When Hg4SSeTe2 in #82 (biaxially strained by +0.8% in the (100) plane) is calculated with N12, the E(ε) − E(0) is 0.445 meV atom⁻¹ and the average in-plane normal stress (+ tensile, − compressive) is 0.309 GPa. We ran AM05 on AgZnGaSe3 in Cm (remark: doubtful: it includes the strain energy of another functional's geometry) and found that its E_form is -0.5 eV atom⁻¹. When Fr2H4Ni in #139 is calculated with PET-MAD-S 1.6 (machine-learned potential) (remark: without LO-TO splitting), the top zone-centre optical mode is 1876 cm⁻¹. We ran HISS on NiTeTl in #12 (same cell size and shape as NiTlSe) and found that its theoretical energy band gap is 0.0 eV. We ran rev-vdW-DF2 on Al2BrI in #12 and found that its calculated density is 3.017 g/cm^3, its avg. NN distance r_NN is 2.604 Å, its a is 9.116 Å, its cell parameter along the b axis is 4.786 Å, its unit-cell parameter c is 13.63 Å and its interaxial angle β in the conventional cell is 105.2 °. We ran rev-vdW-DF2 on CMn2Sb in #194 and found that its volume is 13 Å³/atom. When F6K2Mo in #164 is calculated with PBEsol+SOC, the total magnetic moment per atom is 0.2 μB/atom. When FK3Te in #221 is calculated with PBEsol, the single-crystal elastic constant C44 is 13.76 GPa, the Poisson's ratio ν_H in the Hill approximation is 0.227, the longitudinal wave velocity of the polycrystalline aggregate is 3.736 km/s, the transverse wave speed c_T in a polycrystalline solid is 2.220 km/s and the Θ_D (elastic) is 239.7 K.